Ta5Mo2 [R-3m], (0001) surface, 19.5 Å film by PBEsol → workfunction 3.71 eV
trigonal Al6Cu2CoRh [P3m1], (11-20) surface plane, film thickness 8.1 Å by HSE06 → workfunction 4.66 eV
tetragonal BiSnAg [I4mm], (100) surface plane, film thickness 8.4 Å by r²SCAN → workfunction 4.15 eV
ZrMnPt2 [I-4m2], (100) surface, 5.9 Å film by PBEsol → workfunction 4.35 eV